{"formula": "GaP", "case": "N_{P}–H_{i} pair, charge 0, spin 1/2, about C3v symmetry, nucleus: P with 4 Ga at 2.36 Å, 4.32 Å from the atom with the most spin, mean of 3 alike", "xc": "PBEsol on HSE06 geometries", "net spin within the atom's Voronoi cell [electrons]": 0.000}
{"formula": "MgZnO2", "sg": "Pmc21", "case": "Al on Zn's site, an ordered alloy, in the growth that favours it most, with chemical potentials relative to the elements of -3.57 eV for Al and 0 eV for Zn", "xc": "r²SCAN with HSE06 band edges + a hydrogenic model with r²SCAN's band mass", "remark": "the host itself is unstable; the chemical potentials are unsure; not checked against measurements", "formation energy (charge 0, Fermi level at VBM) [eV]": 0.94}
{"formula": "amorphous In-Zn mixed oxide with a molar In-to-Zn ratio of 1:5", "case": "O atom (bonded to 1 In and 3 Zn at 1.88 to 2.15 Å), defect-free, melt-quenched sample 6", "xc": "HSE06 on r²SCAN geometries", "remark": "such values missed their lab check; a learned potential made the glass", "¹⁷O quadrupole coupling C_Q (eQV_zz/h) [MHz]": 2.40}
{"formula": "gaseous SeH(tBu)", "case": "name: (tert-butyl)hydridoselenium", "xc": "binary-encounter-Bethe (BEB) theory on G0W0 levels//ωB97X-D3(BJ)", "remark": "this method missed its lab check", "maximum total EI cross section [Å²]": 16.7}
{"formula": "amorphous In-Ga-Zn oxide (In:Ga:Zn = 1:4:1)", "case": "O vacancy with one H 4.3 Å away (charge 0; as H on metal; the missing O was bonded to 3 Ga; the metals nearest to the vacant site are Ga at 1.7 Å, Zn at 2.0 Å, In at 2.1 Å, Ga at 3.1 Å and Zn at 3.4 Å)", "xc": "LAK on r²SCAN geometries", "remark": "not checked against measurements; a learned potential made the glass; this form is never the stable one in HSE06", "RMS field spread σ_B of the whole In, Ga and H EPR hyperfine pattern about its center of gravity [mT]": 110.0, "square root of the second central moment of the full EPR spectrum due to In, Ga and H hyperfine interactions without the nucleus contributing most [mT]": 73.9, "normalized participation ratio of the spin density (~170-atom cell)": 0.042}
{"formula": "aminated monoclinic HfO2(001), with 3.8 bridging NH2 and 3.8 bridging OH per nm²", "case": "band of the O-H stretch of hydrogen-bonded OH bonded to two Hf and Mo (one mode per cell) at the reacting site after the step N-H* + MoO2Cl2 → N-MoO2Cl* + HCl, 1.1 nm² cell", "xc": "r²SCAN+rVV10", "remark": "such values missed their lab check in r2SCAN+rVV10; the product may have lower forms", "wave number (harmonic) [1/cm]": 3613, "harmonic frequency with H replaced by D [1/cm]": 2627}
{"formula": "fully strained Al0.25Ga0.75N on (0001) GaN", "case": "Ga atom (bonded to 3 N at 1.94 Å; 2.0 Å from the defect's centre; 6.1 Å into the Al0.25Ga0.75N from the interface at the N face (000-1) of GaN) at an N vacancy (charge +1; 6.1 Å into the Al0.25Ga0.75N from the interface at the Ga face (0001) of GaN) in a stack", "xc": "PBEsol ΔSCF on HSE06 geometries", "remark": "atoms' shifts narrowly missed their lab check; one small model of the interface; the alloy is an ordered stand-in; includes this model's interface dipole", "Ga 2p binding energy minus its average over interior sites of the GaN without the defect [eV]": 0.56, "Ga 2p initial-state shift with respect to the average binding energy in the interior of the GaN without the defect [eV]": 0.93, "screening contribution to the Ga 2p core-level shift, referenced to the average inside the GaN without the defect [eV]": -0.37}
{"formula": "bare 2×2-reconstructed Si(111) containing adatoms and rest atoms, following fluorine adsorption to 15.6 × 10¹⁴ cm⁻²", "case": "reaction 1/2 F2(g) → F(surface), simulation cell with a 1.53 nm² cross-section parallel to the surface", "xc": "HSE06//r²SCAN+rVV10", "remark": "r2SCAN+rVV10 missed its lab check on metals; a rebuilt layer, which a real surface needn't reach", "average ΔE of reaction over the coverage range from zero to the present coverage [eV]": -4.35, "ΔE_r averaged over the coverage interval starting at 11.7 nm⁻² and ending at this coverage [eV]": -3.61}
{"formula": "abstraction saddle point of the gas-phase reaction CrO2Cl2 + SiH3 → CrO2Cl + SiH3Cl", "case": "doublet-state reaction", "xc": "ωB97X-D3(BJ)", "length of the breaking Cr–Cl bond [angstrom]": 2.12, "bond order (Mayer) of the Cr–Cl bond undergoing cleavage": 0.97, "forming Si–Cl bond length [angstrom]": 3.08, "Mayer bond order of the developing silicon–chlorine bond": 0.11}
{"formula": "free-standing (110) slab of monoclinic (P21/c) Hf0.5Zr0.5O2 with 8 cation layers", "case": "alternating planes of hafnium and zirconium, uptake of 1 HF per 38 Å² cell on each face", "xc": "r²SCAN+rVV10", "remark": "not checked against measurements; sensitive to the arrangement of H", "mean metal–ligand bond distance ⟨d⟩ in metal layer 1 numbered from the termination with the higher vacuum level [angstrom]": 2.079, "mean metal–ligand bond distance ⟨d⟩ in metal layer 2 numbered from the termination with the higher vacuum level [angstrom]": 2.137, "mean metal–ligand bond distance ⟨d⟩ in metal layer 3 numbered from the termination with the higher vacuum level [angstrom]": 2.127, "mean metal–ligand bond distance ⟨d⟩ in metal layer 4 numbered from the termination with the higher vacuum level [angstrom]": 2.133, "mean metal–ligand bond distance ⟨d⟩ in metal layer 5 numbered from the termination with the higher vacuum level [angstrom]": 2.134, "mean metal–ligand bond distance ⟨d⟩ in metal layer 6 numbered from the termination with the higher vacuum level [angstrom]": 2.127}
{"formula": "LiF(100) facet", "case": "ligand transfer F* + Al(NMe2)3 → NMe2* + AlF(NMe2)2, which hands NMe2 to a top Li atom (originally bonded to 5 F), simulation cell with a 1.18 nm² cross-section parallel to the surface", "xc": "rev-vdW-DF2//r²SCAN+rVV10", "remark": "r2SCAN+rVV10 missed its lab check on barriers; a higher saddle may lie on the way; a lower path may exist; a surface atom is also pulled from its site; the saddle may be that of another motion", "activation energy from the adsorbed state [eV]": 2.40, "transition state energy with respect to the separated reactants [eV]": 1.26, "activation energy of the reverse reaction, measured from the adsorbed products [eV]": 0.41}
{"formula": "In-Ga-Zn oxide (amorphous, 3:1:1 metal atomic ratio)", "case": "In atom (bonded to 6 O at 2.12 to 2.25 Å) (the higher in coupling of 2 such), defect-free, melt-quenched sample 7", "xc": "HSE06 on r²SCAN geometries", "remark": "such values missed their lab check, which had only other elements; a learned potential made the glass", "¹¹⁵In NQCC (C_Q) [MHz]": 123}
{"formula": "cyclo[C(CH2CH3)CH2CH2CH2CH] adsorbed on Al/Ru-terminated RuAl(110)", "xc": "r²SCAN+rVV10//rev-vdW-DF2", "remark": "the same calculation in rev-vdW-DF2 missed its lab check on binding energies; the slab's lower magnetic state isn't used", "Gibbs free energy change on adsorption (harmonic) at 200 °C and 10 Pa [eV]": -0.25, "Gibbs free energy change on adsorption (harmonic) at 300 °C and 10 Pa [eV]": 0.04, "Gibbs free energy change on adsorption (harmonic) at 400 °C and 10 Pa [eV]": 0.32}
{"formula": "amorphous In-Ga-Zn oxide (In:Ga:Zn = 5:1:3)", "case": "O atom (bonded to 4 In at 2.12 to 2.41 Å), defect-free, quenched sample 6", "xc": "r2SCAN meta-GGA", "remark": "such values missed their lab check; a learned potential made the glass; the sign means little, as η is near 1", "¹⁷O quadrupole coupling C_Q (eQV_zz/h) [MHz]": -2.65, "quadrupolar asymmetry parameter η_Q": 0.96}
{"formula": "WSi2", "sg": "I4/mmm", "case": "Si-rich by 0.2 at.%", "xc": "r²SCAN + dilute-defect thermodynamics", "remark": "this method missed its lab check on diffusion in compounds; may not be converged with the cell's size", "effective diffusion activation energy, Si vacancy mechanism, c direction, 300 °C, including vacancy formation and migration [eV]": 4.31, "effective diffusion activation energy, W vacancy mechanism, c direction, 300 °C, including vacancy formation and migration [eV]": 7.92, "apparent activation energy for diffusion parallel to c by the Si interstitial mechanism at 300 °C, formation and migration energies combined [eV]": 7.46}
{"formula": "InP", "case": "C_{P}–V_{P} pair, charge +1, spin 1/2, about Cs symmetry, nucleus: C with 4 In at 2.17 to 2.26 Å, part of the defect, 6.62 Å from the atom with the most spin", "xc": "HSE06 hybrid DFT", "remark": "this charge is never the stable one", "¹³C hyperfine tensor eigenvalue with the smallest absolute value [MHz]": -0.21, "A(¹³C) principal value (second largest in magnitude) [MHz]": -0.38, "largest-magnitude principal component of the carbon-13 HFC tensor [MHz]": 1.71, "core-polarization contribution to the ¹³C isotropic hyperfine coupling constant [MHz]": -0.58}